## low quartz (SiO2), Ge_{Si}–Ge_{Si} complex, charge -1, spin 1/2, about C1 symmetry, nucleus: O with 1 Si at 1.60 Å and 1 Ge at 1.75 Å, 3.31 Å from the atom with the most spin
r2SCAN on HSE06 geometries results
remark: this charge is never the stable one
quadrupole coupling eQVzz/h of ¹⁷O: -6.37 MHz
net spin on the atom (in its Voronoi cell): 0.034 electrons

## HfO2 (Pca21), N on O's site, charge 0, spin 1/2, on the O site with 3 Hf at a mean 2.10 Å, about C1 symmetry, nucleus: O with 4 Hf at 2.13 to 2.24 Å, 2.78 Å from the atom with the most spin
r2SCAN on HSE06 geometries results
remark: the electron may be partly the host's own
quadrupole coupling eQVzz/h of ¹⁷O: -1.59 MHz
net spin on the atom (in its Voronoi cell): 0.026 electrons